First-principles data

compound  space group  method  calculated bandgap energy [eV]  expt.
H$_{4}$SnN$_{2}$F$_{2}$  C2/m  GW (G0W0 from PBE)  5.5  -
TlI (thallous iodide)  F$\bar{4}$3m  GW (G0W0 from PBE)  4.0  TlI (Cmcm): band gap = 2.8 eV